First-principles data

When tetragonal Fe₃Pt₂Ni₅ (space group P4/mmm, #123) is calculated with PBEsol+DMFT, the largest local d moment surviving at long times in the paramagnet is 2.405 μB and the largest instantaneous d-electron local moment is 2.701 μB.
When trigonal Fe₂Pd (space group P-3m1, #164) (on the lattice of Fe2Ni) is calculated with PBEsol+DMFT, the largest local d moment surviving at long times in the paramagnet is 2.389 μB and the largest instantaneous d-electron local moment is 2.648 μB.
When rhombohedral PbRhF₆ (space group R-3, #148) (on the lattice of SnRhF6) is calculated with PBEsol+DMFT, the largest local d moment surviving at long times in the paramagnet is 0.912 μB and the largest instantaneous d-electron local moment is 1.342 μB.
When hexagonal AgVS₂ (space group P6₃/mmc, #194) is calculated with PBEsol+DMFT, the largest local d moment surviving at long times in the paramagnet is 0.336 μB, the largest instantaneous d-electron local moment is 1.871 μB and the quasiparticle mass renormalization is 1.309.
When Nb₆Co₇ mu phase is calculated with PBEsol+DMFT, the largest local d moment surviving at long times in the paramagnet is 0.460 μB, the largest instantaneous d-electron local moment is 1.763 μB and the quasiparticle mass renormalization is 1.394.
We ran PBEsol+DMFT on monoclinic FeCo₂Ni (space group P2/m, #10) and found that its largest local d moment surviving at long times in the paramagnet is 1.980 μB and its largest instantaneous d-electron local moment is 2.450 μB.
When orthorhombic Fe₅CoPt₄ (space group Cmmm, #65) is calculated with PBEsol+DMFT, the largest local d moment surviving at long times in the paramagnet is 2.516 μB and the largest instantaneous d-electron local moment is 2.775 μB.
When hexagonal ordered HgW₀.₅Mo₀.₅N₂ (space group P-6m2, #187) is calculated with PBEsol+DMFT, the largest local d moment surviving at long times in the paramagnet is 0.061 μB, the largest instantaneous d-electron local moment is 1.672 μB and the quasiparticle mass renormalization is 1.029.
We ran PBEsol+DMFT on tetragonal CrCu₃ (space group I4/mmm, #139) (remark: not the ground state) and found that its largest local d moment surviving at long times in the paramagnet is 4.082 μB and its largest instantaneous d-electron local moment is 4.202 μB.
When Ca2Ni3As (space group R-3m) is calculated with PBEsol+DMFT, the largest local d moment surviving at long times in the paramagnet is 0.066 μB, the largest instantaneous d-electron local moment is 0.938 μB and the quasiparticle mass renormalization is 1.260.
When tetragonal ZrTi₂N₃ (space group I4/mmm, #139) (-2.25% uniaxial strain along [110], other dimensions held) is calculated with PBEsol+DMFT, the largest local d moment surviving at long times in the paramagnet is 0.092 μB, the largest instantaneous d-electron local moment is 1.440 μB and the quasiparticle mass renormalization is 1.173.
We ran PBEsol+DMFT on NbW2AlC2 (space group P63/mmc) and found that its largest local d moment surviving at long times in the paramagnet is 0.000 μB, its largest instantaneous d-electron local moment is 1.637 μB and its quasiparticle mass renormalization is 1.009.